Ga3O9ScY2 (P63)
functional: DFT (PBEsol)
energy of mixing from YGaO3 and ScGaO3 in the P63cm structure: 0.454 meV/atom